Calculations on the gas-phase dissociation WCl5(OMe2) → WCl4(OMe2) + Cl with r²SCAN-D4//ωB97X-D3(BJ) (remark: not checked against measurements) yield a bond dissociation energy at 0 K of 2.97 eV.
With B2GP-PLYP-D3(BJ)//ωB97X-D3(BJ), we obtain for the gas-phase dissociative electron attachment e⁻ + Sn(allyl)Me3 → SnMe3 + allyl⁻ (remark: not checked against measurements) a thermochemical threshold energy at 0 K of 1.90 eV.
Calculations on an O atom (neighbours Ga at 1.81 Å (which has 4 O), Zn at 1.86 Å (4 O), In at 2.07 Å (6 O)) in a-InGaZnO$_4$ at a low density of 5.24 g/cm³ (defect-free quenched configuration #1, spectral broadening 1 eV, measured ZnO peak used as the energy calibration standard) with LAK with a full core hole on r²SCAN geometries (remark: such values missed their lab check; a learned potential made the glass) yield an onset of the O K-edge absorption (where the cross-section reaches 0.25 Mb) of 532.26 eV, a centroid of the O K-edge absorption (over 528 to 548 eV) of 538.53 eV, a peak energy of the O K-edge absorption (1st of 2 peaks) of 534.4 eV and a peak energy of the O K-edge absorption (2nd of 2 peaks) of 539.5 eV.
Calculations on an isolated slab of 8 cation layers cleaved from bulk Fm-3m fluorite CeO$_2$ parallel to (110) (42 Å² surface cell, 2 O swapped for NH on each of the top and bottom faces) with one-shot HSE06 on r²SCAN+rVV10 orbitals and geometries (remark: not checked against measurements; sensitive to the arrangement of H) yield a change in ionisation energy from the bare film (from the bulk band edge, mean of both faces) of 0.01 eV.
With RPBE//rev-vdW-DF2, we obtain for HCN_ad → CH_ad + N_ad on Al-terminated γ-TiAl (110) an activation barrier from the adsorbed reactant of 0.61 eV and an energy of the transition state relative to the gas-phase reactant of -1.04 eV.
With ωB97M-V//ωB97X-D3(BJ), we obtain for the gas-phase dissociation InCl(NMe2)2⁺ → InCl(NMe2) + NMe2⁺ (remark: not checked against measurements; a ground state's spin is unsure; the ion is taken intact, though it has a lower isomer) a dissociation energy at 0 K of 3.47 eV.
With transition-state theory on rev-vdW-DF2//r²SCAN+rVV10, we obtain for the reaction Ru(EtCp)(dmpd) → Ru(dmpd)* + EtCp* (Ru(EtCp)(dmpd) = (2,4-dimethylpentadienyl)(ethylcyclopentadienyl)ruthenium) at a full inhibitor layer of acetylacetone (enol) (bound by Hacac → C5H7O2* + ½ H2; 3.4 per nm²) on clean TiN(100) surface (supercell area 1.78 nm², p$_{gas}$ = 10 Pa) (remark: not checked against measurements; a surface atom is drawn up, over an unknown barrier; from a constrained structure, not a true saddle; its electronic state is in doubt; the final products' energy is unknown; with estimated vibrations) a log10 of the net rate per site in s⁻¹, ignoring competing reactions (150 °C) of -63.4, a log10 of the net rate per site in s⁻¹, ignoring competing reactions (250 °C) of -51.6 and a log10 of the net rate per site in s⁻¹, ignoring competing reactions (350 °C) of -43.4.
With LC-ωPBE-D3(BJ)/SMD//B3LYP-D4, we obtain for the aqueous cleavage of the Si-N bond of SiF3-N(SiH3)2 (a cluster model of silicon nitride) by F⁻ with NH4⁺ (3 further explicit waters, etchant at 1 mol/L, its parts already together, associative path) (remark: this method missed its lab check; no saddle was found, so a constrained structure stands in for it; in ωB97M-V/SMD it lies below a neighboring minimum, so is no barrier from that side) a Gibbs energy of the first transition state relative to the separated reactants (Si-F forms, 25 °C) of 27.6 kJ/mol.
With dielectric-dependent range-separated hybrid r²SCAN, we obtain for isolated Al adatom on an unsupported hBN monolayer a most stable charge with Fermi level in mid gap of 0.00 e, a highest stable charge of 1 e and a lowest stable charge of -1 e.
With r²SCAN ΔSCF on r²SCAN+rVV10 geometries, we obtain for an O atom (bonded to H and C, and to Ir of the surface; donating an H bond to O) of intact adsorbed hexafluoroacetylacetone (enol) on adsorbate-free Ir(111) (θ = 0.98 nm⁻²) (remark: not checked against measurements) a core-level O 1s binding-energy shift (relative to O bonded to H and C in gaseous Hhfac, after adding the adsorbate-free surface's work function) of -2.70 eV, an initial-state part of the O 1s shift (relative to O bonded to H and C in gaseous Hhfac, after adding the adsorbate-free surface's work function) of 0.19 eV and a final-state (screening) part of the O 1s shift (relative to O bonded to H and C in gaseous Hhfac, after adding the adsorbate-free surface's work function) of -2.89 eV.
With rev-vdW-DF2, we obtain for the CH$_3$NC(CH$_3$)(O)O/Cu(111) adsorption system (remark: some starts fell apart, so it may be short-lived) a net Bader charge on the adsorbate of -1.54 e, a work function change on adsorption (one adsorbate per 0.9 nm²) of -0.49 eV and a highest harmonic wavenumber of the adsorbate of 3045 cm-1.
Calculations on the Ge$_{\mathrm{Si}}$ defect in alpha-quartz silica (charge -1, spin 1/2, about C1 symmetry, nucleus: Ge with 4 O at 1.80 to 1.92 Å, part of the defect and with the most spin) with DD-PBE0 on HSE06 geometries (remark: a lower, rearranged state exists) yield a quadrupole coupling eQVzz/h of ⁷³Ge of 39.4 MHz and a net spin on the atom (in its Voronoi cell) of 0.470 electrons.
Calculations on Eu-substituted m-phase Hf$_{0.5}$Zr$_{0.5}$O$_2$ (P21/c) with a Eu cation fraction of 6.25% and a compensating O-vacancy fraction of 1.56% (zero stress, one Hf$_{15}$Zr$_{15}$Eu$_2$O$_{63}$ special quasirandom structure (SQS)) with GGA-PBEsol (remark: not checked against measurements) yield a mean optical permittivity of 5.06.
Calculations on an additional Mg atom in organosilicate glass (SiCOH) containing one CH3 group for every three Si (defect charge 0, energetically preferred site of each cell, arithmetic mean over cells) with HSE06 on r²SCAN geometries (remark: not checked against measurements; the glass is a bond-switching model) yield a solution energy (against a free Mg atom) of -0.62 eV.
Calculations on the etch step (*Ge)2(*GeH)Si(OH) + H2O(g) → (*Ge)2Si(OH)2 + *GeH2 (H2O breaking the Si-Ge dimer bond) on H-terminated Si$_{0.5}$Ge$_{0.5}$(100)-(2×1) with one H per dimer atom (at the silicon atom that originally has one 1.66 Å Si-O bond and 2.39, 2.39 and 2.46 Å Si-Ge bonds, losing the 2.46 Å bond, 1.22 nm² per cell) with HSE06-D3(BJ)//r²SCAN+rVV10 (remark: r2SCAN+rVV10 missed its lab check on barriers; one random arrangement of the alloy) yield an activation barrier (from the adsorbed state) of 1.23 eV, a transition-state energy (relative to the separated reactants) of 0.79 eV and a reverse barrier of 1.65 eV.
Calculations on CH$_2$C(C)CH$_2$* → CH$_2$CC* + CH$_2$* on the Mo/N-terminated β-Mo$_2$N(001) surface with rev-vdW-DF2 (remark: not checked against measurements; the program warned about an electronic state) yield a reaction energy (each species adsorbed separately) of 0.30 eV.
With r²SCAN+rVV10, we obtain for a substrate-free HfO$_2$ film with a thickness of 8 cation layers, cut parallel to the (011) plane of the polar Pca21 crystal (c-axis polarization, 37 Å² cell, 4 H$_2$O added to each surface, 1 H⁺ relocated from the positively poled to the negatively poled surface) (remark: not checked against measurements) a surface stress along the cell's 5.22 Å edge (positive if tensile) of -1.18 N/m, a surface stress perpendicular to the cell's 5.22 Å edge (positive if tensile) of 0.38 N/m and a magnitude of the shear surface stress along the cell's 5.22 Å edge of 0.18 N/m.
With transition-state theory on optB88-vdW//r²SCAN+rVV10, we obtain for the reaction N-[C6H12BO2]* + MoCl5 → N-MoCl4* + [C6H12BO2]Cl at a full inhibitor layer of pinacolborane (bound by HBpin + H* → BC6H12O2* + H2; 1.7 per nm²), less one molecule per cell, on amorphous Si$_3$N$_4$ with surface densities of 4.3 NH$_2$ and 4.3 NH per nm² (supercell area 1.16 nm², p$_{gas}$ = 10 Pa) (remark: not checked against measurements; its edge-sharing tetrahedra may be unusually reactive; one patch of a glass that a learned potential made; the slab has a lower form; with estimated vibrations) a log10 of the net rate per site in s⁻¹, ignoring competing reactions (250 °C) of -18.4, a log10 of the net rate per site in s⁻¹, ignoring competing reactions (400 °C) of -14.3 and a log10 of the net rate per site in s⁻¹, ignoring competing reactions (550 °C) of -12.1.
With RPBE//rev-vdW-DF2, we obtain for Al(CH$_3$)$_3$Br* dissociation into Al(CH$_3$)$_2$Br* and CH$_3$* on the Al/Sc-terminated Al$_3$Sc(111) surface (remark: this method puts whole depositions too far uphill; an adsorbate has partly split) a reaction energy (each species adsorbed separately) of -0.36 eV.
Calculations on a nearest-neighbor Al$_{\mathrm{Hf}}$–C$_{\mathrm{O}}$ pair in ordered Hf$_{0.5}$Zr$_{0.5}$O$_2$ in Pc (alloy with ordered site occupancies, energetically preferred defect structure taken separately for each charge) with HSE06 hybrid DFT (remark: the supercell may bias an open shell's anisotropy; not checked against measurements) yield a lowest principal value of the elastic dipole (positive if it expands the crystal) (charge 0) of 0.3 eV, a middle principal value of the elastic dipole (positive if it expands the crystal) (charge 0) of 6.4 eV and a highest principal value of the elastic dipole (positive if it expands the crystal) (charge 0) of 12.2 eV.
Calculations on the reaction Ru(PhEt)(Et-chd) → Ru(PhEt)* + Et-chd* (Ru(PhEt)(Et-chd) = (1-ethyl-1,4-cyclohexadiene)(ethylbenzene)ruthenium) at a full inhibitor layer of bis(dimethylamino)dimethylsilane (bound by SiMe2(NMe2)2 → SiC6H17N2* + ½ H2; 1.9 per nm²), less one molecule per cell, on bare Ru(0001) (1.57 nm² cell, gas at 10 Pa) with transition-state theory on optB88-vdW//r²SCAN+rVV10 (remark: not checked against measurements; its electronic state is in doubt; with estimated vibrations) yield a log10 of the reverse rate constant in s⁻¹ (250 °C) of 3.4.
With TASK on r²SCAN geometries, we obtain for Mo-doped SnO$_2$ (P42/mnm, 3.12% of Sn sites substituted, 8.6×10²⁰ cm⁻³) (periodically doped with neutral impurities, r2SCAN cell parameters from before doping, excluding SOC) (remark: not checked against measurements) a dopant scattering potential for electrons (rms matrix element times cell volume, between states 0.66 Å⁻¹ apart and 1.28 eV from the band edge) of 81 eV Å³.
With rev-vdW-DF2//r²SCAN+rVV10, we obtain for the reaction SiH4(g) → SiH3* + H* (dissociative adsorption) at the two atoms of one dimer (bare Si and bare Si) on Cl/Si(001)-(2×1), Cl-covered everywhere but the reaction site (lateral cell area of 2.36 nm²) (remark: r2SCAN+rVV10 missed its lab check on barriers) an activation barrier (from the adsorbed state) of 0.30 eV, a transition-state energy (relative to the separated reactants) of -0.22 eV and a reverse barrier of 1.96 eV.
With PBEsol (partly with r²SCAN force constants) + T-matrix and Boltzmann transport, we obtain for the W$_{\mathrm{Al}}$ defect in alpha-alumina in R-3c (neutral defect with 3 unpaired electrons, concentration 1 × 10²⁰ cm⁻³) (remark: the same calculation in r2SCAN missed its lab check; leaves out scattering by the defect's spin or reorientation) a mean phonon-defect scattering rate from the force-constant change alone (2 THz) of 0.56 ns⁻¹, a mean phonon-defect scattering rate from the force-constant change alone (3 THz) of 3.0 ns⁻¹, a mean phonon-defect scattering rate from the force-constant change alone (4 THz) of 9.7 ns⁻¹, a mean phonon-defect scattering rate from the force-constant change alone (6 THz) of 47 ns⁻¹, a mean phonon-defect scattering rate from the force-constant change alone (8 THz) of 58 ns⁻¹ and a mean phonon-defect scattering rate from the force-constant change alone (12 THz) of 100 ns⁻¹.